Simulation summary

| compound | theory | remark | ΔE_el for the reaction [eV] | Δ_rG at 200 °C, p_i = 1 bar for every gas [eV] | Δ_rG at 300 °C, p_i = 1 bar for every gas [eV] | Δ_rG at 400 °C, p_i = 1 bar for every gas [eV] |
|---|---|---|---|---|---|---|
| reaction Rh(EtCp)(CO)2(g) + 16 H2O(g) → Rh(s) + 9 CO2(g) + 41/2 H2(g) | r²SCAN+rVV10//rev-vdW-DF2 | this method missed its lab check, putting depositions too far uphill | 8.23 | -1.53 | -2.81 | -4.15 |
| reaction Ru(C2H5)Cp(CO)2(g) + 7 HCOOH(g) → Ru(s) + 16 CO(g) + 12 H2(g) | rev-vdW-DF2 | this method missed its lab check, putting depositions too far uphill | 19.06 | 2.66 | -0.09 | -2.85 |
| reaction Rh(C2H4)2Cp(g) → Rh(s) + 23/4 C(s) + 13/4 CH4(g) | r²SCAN+rVV10//rev-vdW-DF2 | this method missed its lab check, putting depositions too far uphill | -4.85 | -6.12 | -6.36 | -6.59 |
| the reaction 8/3 WSi2(s) + W(CO)6(g) → 3 SiO2(s) + 7/3 SiC(s) + 11/3 WC(s) | r²SCAN+rVV10//rev-vdW-DF2 | this method missed its lab check, putting depositions too far uphill | -19.29 | -17.21 | -16.78 | -16.34 |